## C3N4 (space group P63/m)
r2SCAN results
magnetic moment: 0.0 μB/atom

## MgPd8Sn2 (space group Immm)
r2SCAN results
bulk modulus: 140 GPa

## tetragonal RbLiS (space group No. 129)
diffusion Monte Carlo on cohesion (with LDA's fixed nodes) results
cohesive energy by diffusion Monte Carlo: 3.18 eV per atom

## monoclinic Tl$_{2}$Fe(SO$_{4}$)$_{2}$·6H$_{2}$O (space group No. 14)
r2SCAN+U results
remark: the magnetic order is undecided
largest atomic moment: 3.48 μB
magnetisation: 0.14 T
lead of parallel spins over the best other order: 0.0 meV per magnetic atom